Computed values

We ran LAK on r2SCAN geometries on an In atom (bonded to 5 O; 3.31 Å from the defect) at an O vacancy holding one H (charge +1; as H on metal; the missing O was bonded to 2 In and 2 Zn; nearest metals In at 2.2 Å, Zn at 2.3 Å, Zn at 3.2 Å, In at 3.3 Å and Ga at 3.5 Å) in reduced-density amorphous InGaZnO4 (ρ = 5.24 g cm⁻³) (remark: such values missed their lab check, which had only other elements; a learned potential made the glass; includes a lasting rearrangement of the glass) and found that its ¹¹⁵In C_Q is -310 MHz.